1. the gas-phase dissociation WCp(CO)⁻ → WCp⁻ + CO: ωB97M-V//ωB97X-D3(BJ) (remark: not checked against measurements; a ground state's spin is unsure; spin-contaminated; the ion may have a lower form) dissociation energy D_0 2.50 eV